Simulation summary

Within HSE06 on r²SCAN geometries, an O atom (bonded to 3 In; 2.91 Å from the defect) at an O vacancy (charge 0; the missing O was bonded to 2 In, 1 Ga and 1 Zn; nearest metals Ga at 1.6 Å, In at 1.9 Å, Zn at 2.0 Å, In at 2.3 Å and In at 3.6 Å) in amorphous InGaZnO4 cooled from the melt at 270 K/ps (remark: such values missed their lab check; a learned potential made the glass) is found to have a ¹⁷O quadrupole coupling C_Q (eQV_zz/h) of 3.92 MHz.